| compound | system | theory | remark | result |
|---|---|---|---|---|
| 180° domain wall on the (010) plane of Pca2_1 ZrO2 | with the tetragonal pattern reversed and the polar layers shifted by half a cell, strained across the polar axis by 0% along a and +3% along b | r2SCAN+rVV10 | not checked against measurements | calculated band gap (of a single domain, on the supercell's k-mesh) 4.31 eV; calculated band gap (with the walls, on the supercell's k-mesh) 4.14 eV; VBM shift relative to a single domain 0.05 eV; conduction band edge energy referenced to the single-domain conduction band edge -0.12 eV |
| hydrogenated a-SiCN containing 21 atom % H (Si46N32C26H28 supercell) | reaction Si-H + H2O → Si-OH + H2 of one molecule with one Si-H bond, cleavage of one 1.49 Å bond chosen for a low-lying transition state, between an attacked Si bonded to 1 H, 1 N and 2 C and a leaving H bonded to 1 Si | transition-state theory on r2SCAN+rVV10 | not checked against measurements; the glass is a bond-switching model; other bonds change too; this glass's gap and easiest reactions may be those of defects; may be several orders of magnitude too high; no tunnelling or back reaction | log₁₀ of the elementary-step rate constant in s⁻¹ once the molecule has reached the bond, at 25 °C -17.1; log10(r/s⁻¹) for the per-bond rate r at 25 °C and an equilibrium gas pressure of 1 bar -17.1 |